Computed values

We ran PBE+D3(BJ) on gamma-InSe (uniaxially strained by +3% along [0001], zero transverse strain) and found that its mean distance to the nearest neighbour is 2.665 Å, its shortest distance from Se to its first shell of neighbours is 2.665 Å and its longest distance from Se to its first shell of neighbours is 2.665 Å.

When hexagonal AlYO₃ (uniaxially strained by -2.4% along [1-100], zero transverse strain) is calculated with PBEsol, the mean electron mass is 0.41 electron masses.

We ran PBE on cubic Al₄SbAs₃ (No. 215) and found that its theoretical band gap is 0.74 eV.

When tetragonal Zr₂HfGeO₈ (No. 82) ((001) biaxial strain, ε = -0.5%) is calculated with PBEsol, the lattice constant a is 4.967 Å, the lattice constant c is 10.45 Å, the density is 7.235 g/cm³, the mean distance to the nearest neighbour is 1.938 Å, the shortest distance from Zr to its first shell of neighbours is 2.033 Å and the longest distance from Zr to its first shell of neighbours is 2.216 Å.

When PdCd3 (Pm-3m) (-3% uniaxial strain along [001]) is calculated with vdW-DF2, the volume is 21.1 Å³ per atom.

We ran HSE06@PBE on monoclinic HfGe₄SiN₈ (No. 12) and found that its theoretical smallest direct gap is 2.244 eV.

We ran PBEsol on cubic Laves phase Al₂Y and found that its density of states within about 0.2 eV of the Fermi level is 0.618 states/eV per atom.

We ran PBE on tetragonal NiCoSi₂ (No. 123) and found that its lowest optical phonon at the zone centre (negative if imaginary) is 122.9 cm⁻¹.

We ran LDA on hexagonal MoTaS₄ (No. 187) (remark: doubtful: it includes the strain energy of another functional's geometry) and found that its energy of formation is -1.32 eV per atom.

We ran r2SCAN on orthorhombic Al₄Cu₂CoIr (No. 35) and found that its density of states within about 0.2 eV of the Fermi level is 0.085 states/eV per atom.

When Ba2TiSnO6 (P4/mmm) (+1% uniaxial strain along [100]) is calculated with PBEsol, the theoretical smallest direct gap is 2.835 eV.

We ran r2SCAN on orthorhombic TaCrO₄ (No. 31) (AFM, alternating (001) planes) and found that its net moment is 0.00 μB per atom.

We ran PBE on orthorhombic MoNbCSi (No. 25) and found that its energy of formation is -0.09 eV per atom.

We ran revPBE on orthorhombic Ni₃Pd₃FeMn (No. 25) and found that its net moment is 1.21 μB per atom.

We ran PET-OMat-S (machine-learned potential) on tetragonal Na₃AsSe₄ (No. 114) and found that its volume is 25.9 Å³ per atom.

When CoFe (Cmmm) is calculated with PET-OMat-S (machine-learned potential), the energy relative to the CsCl type structure is 43.07 meV/atom.